According to r2SCAN meta-GGA, layered hexagonal AlN alloyed with Zn and Zr (8.33% and 8.33% of the cation sublattice, respectively), flat layers imposed (clamped to the wurtzite phase's (0001) plane at -3% biaxial strain, one quasi-random Al40Zn4Zr4N48 cell) (remark: not checked against measurements) has an a-axis lattice parameter of 3.074 Å and a c lattice parameter of 4.866 Å.

At the HSE06 on r2SCAN geometries level, a Zn atom (bonded to 4 O; 3.41 Å from the defect) at an O vacancy (charge 0; the missing O was bonded to 2 Ga and 1 Zn; nearest metals Ga at 1.4 Å, Ga at 1.6 Å, Zn at 2.3 Å, Ga at 2.8 Å and Ga at 3.2 Å) in amorphous Ga-Zn oxide (Ga:Zn = 5:1) (remark: such values missed their lab check; a learned potential made the glass) shows a ⁶⁷Zn quadrupolar coupling constant C_Q of 45.8 MHz.

At the r2SCAN meta-GGA level, an O atom (bonded to 3 Ga; 2.48 Å from the defect) at an O vacancy holding one H (charge +1; as H on metal; the missing O was bonded to 1 In, 1 Ga and 1 Zn; nearest metals Ga at 1.8 Å, Zn at 2.3 Å, In at 2.6 Å, Ga at 3.2 Å and Zn at 3.3 Å) in amorphous mixed oxide of indium, gallium and zinc in the atomic proportions 1:2:1 (remark: not checked against measurements; a learned potential made the glass; without the cell's charged background, about 0.2 eV higher per unit of positive charge; with the core hole its sign may differ) shows an initial-state O 1s core-level shift (CLS) from the mean O binding energy in the defect-free film of 0.76 eV and a ΔE<sub>B</sub>(O 1s, initial state) with respect to the same site in the defect-free cell of 0.07 eV.

At the r2SCAN meta-GGA level, an O atom (bonded to 2 Ga and 1 Zn; 1.98 Å from the defect) at an O vacancy holding two H (charge +2; as one H on metal and a hydroxyl; the missing O was bonded to 1 Ga and 2 Zn; nearest metals Ga at 1.7 Å, Zn at 2.1 Å, Zn at 2.1 Å, Zn at 2.9 Å and Zn at 3.8 Å) in amorphous GaZnO_x (Ga/Zn = 1/1) (remark: not checked against measurements; a learned potential made the glass; without the cell's charged background, about 0.2 eV higher per unit of positive charge; with the core hole its sign may differ) shows an initial-state O 1s core-level shift (CLS) from the mean O binding energy in the defect-free film of -0.32 eV and a ΔE<sub>B</sub>(O 1s, initial state) with respect to the same site in the defect-free cell of 0.48 eV.

At the optB88-vdW//rev-vdW-DF2 level, splitting of HCOOH* into HCO* and OH* on the (110) face of molybdenum with preadsorbed oxygen at 10.7 × 10¹⁴ cm⁻² (1.12 nm² cell) (remark: the same calculation in rev-vdW-DF2 missed its lab check on clean surfaces' barriers; the layer has a lower arrangement that the search missed; the barrier may be far too high, as the path may not begin at the reactant's lowest pose; counts from the reactant's rearranged layer; the top may be too high, as its layer is in a higher form than the reactant's) shows a transition-state destabilisation relative to the clean surface, both energies referenced to the gas (positive = less stable) of 0.86 eV.

At the optB88-vdW//rev-vdW-DF2 level, the formation of Rh(acac)* and O* from RhO(acac)* on the Rh(100) facet (acac: acetylacetonate) (remark: this method puts whole depositions too far uphill) shows a reaction energy relative to isolated adsorbed species, without coadsorbate interactions of 0.14 eV.

According to rev-vdW-DF2, an ordered monolayer of the thiol C6H6S (R-SH → RS* + ½ H2, R = phenyl) on bare Cu(110) (3.72 molecules per nm², 1 per cell) (remark: this kind of calculation missed its lab check; without the metal adatoms that real thiolates bind; such tilts were far too large) has an off-normal tilt of the molecular chains of 59 degrees.

At the PBEsol on r2SCAN+rVV10 geometries level, a free-standing Hf<sub>0.5</sub>Zr<sub>0.5</sub>O<sub>2</sub> slab (parent phase: non-polar orthorhombic Pbcn, orientation: (101), cation layers: 12) (indexed on a 4.9 × 5.7 × 5.2 Å cell, Hf and Zr in alternate planes, bare) (remark: not checked against measurements; it may have no barrier to the lower form; only metastable) shows an E<sub>surf</sub> (mean of both faces) of 1.44 J/m^2, an energy above the bulk monoclinic (P21/c) polymorph of 452.7 meV per cation and a magnitude of the vacuum potential step across the slab of 0.06 eV.

At the DD-RSH-CAM level, Ru incorporated on the Mg sublattice in ordered Mg<sub>0.25</sub>Zn<sub>0.75</sub>Se in P-43m (an ordered alloy) (remark: less sure for a partly filled d or f shell; a charge may not be stable) shows a (2+/+) level relative to the valence band maximum of 0.69 eV, a (2+/+) level's depth below the conduction band minimum of 2.68 eV, a (+/0) level relative to the valence band maximum of 0.81 eV and a (+/0) level's depth below the conduction band minimum of 2.56 eV.

At the r2SCAN-D4//ωB97X-D3(BJ) (ωB97X-V for some structures) level, the reactant complex of the gas-phase ligand exchange WH3(O)Cl + AlH3 → WH4(O) + AlH2Cl (singlet) (remark: not checked against measurements) shows an enthalpy relative to the separated reactants at 298 K of -127.8 kJ/mol.

At the RPBE//rev-vdW-DF2 level, the reaction SiH3CH3* → CH3* + SiH3* on Si-terminated MnP-type RhSi(011) (axes b < a < c) precovered with 20.2 Rh per nm² (1.58 nm² cell) (remark: the path may rise further; only an estimate, as no saddle converged; further bonds break past the saddle) shows a reverse barrier height, E<sub>b</sub>,rev, from products at infinite separation on the surface of 1.49 eV and a saddle-point energy with respect to the gaseous reactant of -0.44 eV.

At the harmonic transition-state theory on r2SCAN+rVV10//rev-vdW-DF2 level, SiCl<sub>2</sub>OH* dissociating to SiCl<sub>2</sub>* + OH* on Mo/Si-terminated tetragonal MoSi<sub>2</sub> (110) (remark: the same calculation in rev-vdW-DF2 missed its lab check on barriers) shows a log10 of the reverse rate constant in s⁻¹ at 300 °C, per site at unit coverages of 9.6.